compound	symmetry	functional	r2SCAN molecular adsorption energy of H$_{2}$ [eV]
(131) LaPdSn$_{2}$ surface	Cmcm	r²SCAN	-0.14